DFT results

With HSE06, we obtain for cubic sodium chlorate a clamped-ion dielectric permittivity ε(∞) of 2.27, an optical refractive index of 1.51, a birefringence δ of 0.000, an optical reflectivity at photon energies below E_g of 0.041 and an α_el of 4.96 Å³ per formula unit. Experimentally, it has an electronic permittivity of 2.26 (square of refractive index, labelled sodium D line) and a refractive index of 1.5151 (G0_3, at 589 nm).
Calculations on KCu2H3S2O10 (C2/m) with HSE06 yield a clamped-ion dielectric permittivity ε(∞) of 2.75, an optical refractive index of 1.66, a birefringence δ of 0.091, an optical reflectivity at photon energies below E_g of 0.061 and an α_el of 16.7 Å³ per formula unit.